Simulation summary

Compound & Space group & Method & Mean atomic volume [A^3/atom] \\
\hline
tetragonal Bi1 Cl6 Li1 Rb2 & P4/mmm & DFT-LDA & 28.3 \\